First-principles data

tetragonal W4Ge3 in I4/mmm was studied in r2SCAN meta-GGA, where its ΔE_f equals 0.3 eV per atom.
Within HSE06 hybrid DFT, tetragonal MoFeO4 in I41md is found to have a magnetization M of 0.0 Bohr magnetons per atom.
V2Mo2C3 in C2/m was studied in r2SCAN meta-GGA, where its B_0 equals 254 GPa.
monoclinic Fe2ZnS4 in Pc was studied in HSE06 hybrid DFT, where its magnetization M equals 0.0 Bohr magnetons per atom.